First-principles data

Calculations on a Ga atom (bonded to 4 O; 2.97 Å from the defect) at an O vacancy holding one H (charge +1; as H on metal; the missing O was bonded to 4 Zn; nearest metals Zn at 1.7 Å, Zn at 2.1 Å, Zn at 2.7 Å, Zn at 2.7 Å and Ga at 3.2 Å) in amorphous gallium zinc oxide with an atomic Ga:Zn ratio of 1:5 with r2SCAN (remark: not checked against measurements; a learned potential made the glass; without the cell's charged background, about 0.2 eV higher per unit of positive charge; with the core hole its sign may differ) yield a Ga 1s BE shift (initial state only) vs. mean Ga BE of the defect-free film of -0.32 eV and a ΔEB(Ga 1s, initial state) with respect to the same site in the defect-free cell of -0.01 eV.

Calculations on a Ga atom (bonded to 4 O; 2.85 Å from the defect) at an O vacancy holding two H (charge 0; as two H on metals; the missing O was bonded to 2 In and 1 Zn; nearest metals In at 2.0 Å, In at 2.1 Å, Zn at 2.2 Å, Ga at 2.9 Å and Zn at 3.3 Å) in non-crystalline InGaZnO4 formed by cooling at 3 kelvin per picosecond with r2SCAN (remark: not checked against measurements; a learned potential made the glass; with the core hole its sign may differ) yield a Ga 1s BE shift (initial state only) vs. mean Ga BE of the defect-free film of 0.01 eV and a ΔEB(Ga 1s, initial state) with respect to the same site in the defect-free cell of 0.01 eV.